compound & space group & method & bulk modulus [GPa] \\
\hline
Li5 Na3 S4 & Pm & DFT (PBEsol) & 32 \\